Calculations on orthorhombic CaF₆Sr₂ (Immm) (at a pressure of 15 GPa) with DFT (PBEsol) (remark: without LO-TO splitting) yield a highest zone-center phonon frequency of 419 cm⁻¹.